rev-vdW-DF2//r2SCAN+rVV10 predicts that the reaction [C5H4N]* + Ru(PhEt)(Et-chd) → [C5H4N]Ru(PhEt)* + Et-chd (Ru(PhEt)(Et-chd) = (1-ethyl-1,4-cyclohexadiene)(ethylbenzene)ruthenium) at a full inhibitor layer of pyridine (bound by pyridine → C5H4N* + ½ H2; 4.5 per nm²), less one molecule per cell, on clean (100) surface of TiN (in-plane cell area 1.78 nm²) (remark: not checked against measurements; from a constrained structure, not a true saddle; its electronic state is in doubt) has an activation energy from the adsorbed state of 5.35 eV.